First-principles data

## 4H-SiC [P63mc], interstitial N next to interstitial N, 4H polytype, charge +1, spin 1/2, about C1 symmetry, nucleus: C with 4 Si at 1.79 to 1.90 Å, 2.81 Å from the atom with the most spin
DD-PBE0 on HSE06 geometries results
remark: this charge is never the stable one
isotropic ¹³C hyperfine coupling a: 17.7 MHz
axial ¹³C hyperfine coupling b (A∥ = a + 2b): 3.74 MHz
net spin on the atom (in its Voronoi cell): 0.032 electrons